DFT results

CsAuF4 (C2/m), Mg substituting for Au (site 2 of 2), 1 in 4 by r²SCAN -> cell parameter a 8.400 Å, lattice constant b 12.83 Å, unit cell dimension c 5.307 Å, average distance from the dopant site to its 4 nearest neighbors 1.896 Å, change in average atomic volume -1.969 %
ZrSi2C3 (Cm) by HSE -> cell parameter a 3.205 Å, lattice constant b 9.909 Å, unit cell dimension c 4.553 Å, mass per unit volume 4.213 g/cm^3, ⟨dNN⟩ 1.926 Å, average distance d_avg from Zr to the 4 nearest atoms 2.181 Å